Simulation summary

According to r2SCAN, the Ti-Ni-Pd compound TiNi6Pd in P4/mmm has a real relative permittivity (n² − k²) at 633 nm of -11 and an Im(ε) at 633 nm of 33. At the r2SCAN+rVV10 level, the lanthanum gold selenide La2AuSe in Cmcm shows a real relative permittivity (n² − k²) at 633 nm of -3.4 and an Im(ε) at 633 nm of 6.1. At the r2SCAN level, the Ta-Ni-Sn compound TaNi12Sn3 in P4/mmm shows a real relative permittivity (n² − k²) at 633 nm of -10 and an Im(ε) at 633 nm of 23. According to r2SCAN, the Y-Pd-Ga compound Y6Pd13Ga4 in Im-3m has a real relative permittivity (n² − k²) at 633 nm of -2.8 and an Im(ε) at 633 nm of 14. According to r2SCAN, Au7InGe2 in I4/mmm has a real relative permittivity (n² − k²) at 633 nm of -15 and an Im(ε) at 633 nm of 12. At the r2SCAN+rVV10 level, Y3AsTe2 in C2/m shows a real relative permittivity (n² − k²) at 633 nm of 2.4 and an Im(ε) at 633 nm of 3.2. At the r2SCAN level, the Au-Zn compound Au3Zn5 in Cmmm shows a real relative permittivity (n² − k²) at 633 nm of -23 and an Im(ε) at 633 nm of 16. According to r2SCAN, the Cr-Al compound Cr4Al3 in I4/mmm has a real relative permittivity (n² − k²) at 633 nm of 15 and an Im(ε) at 633 nm of 27.